Computed values

GePb3C3Sn (No. 156) | r²SCAN+rVV10 (remark: doubtful: it includes the strain energy of another functional's geometry) | formation energy 1.1 eV per atom
(010) CdSb surface (No. 61), 8.2 Å film | DFT (LDA) | ionisation energy 4.7 eV
2H-WSe2, neutral F at an interstitial site (F_i), under +2.4% of biaxial strain in the (0001) plane, 24-atom cell, Se-rich | DFT (LDA) (remark: doubtful: it includes the strain energy of another functional's geometry) | formation energy -0.7 eV
wurtzite SiGe (P63mc), (11-20) surface, 3.9 Å film, hydrogen-capped | DFT-r2SCAN | electron affinity (EA) 2.4 eV
HfZrS4 (C2/m) | PBE+D3(BJ) | atomic volume 22 Å3/atom
(010) HfTiO4 surface (No. 18), 7.6 Å film | DFT-PBE | calculated E_gap 2.6 eV [observed: HfTiO4 (orthorhombic, Pbcn): optical gap = 3.42 eV (film, annealed, indirect allowed transition, XPS Hf:Ti 0.38:0.62, optical absorption)]
Ga2AlAs3 (Imm2) | DFT-PBEsol | formation energy -0.3 eV per atom
(100) In2AlP2As surface (No. 44), 6.2 Å film | DFT-PBE | ⟨d_NN⟩ 2.454 angstrom | film thickness (nucleus to nucleus) 4.613 angstrom | closest atom–atom distance 2.333 angstrom